Ba2Zn7F18 (space group P-1) | hybrid DFT (HSE06) | calculated band gap Eg 6.74 eV
BiPb2NaO6 (space group R3) | DFT (r2SCAN) | ΔHf -1.19 eV atom⁻¹
InPt2Y (space group P63/mmc) | the Boltzmann equation for a metal (r2SCAN, scaled by Ziman's formula, with PBEsol's spin-orbit correction) | Ziman resistivity ρe-ph at T = 77 K (r²SCAN plus SOC correction, if any) 5.54 micro-ohm cm
zircon-type VGdO4 | derived from displacements and Berry phases for the dielectric response (r2SCAN+U) | lowest polar phonon frequency 172 cm-1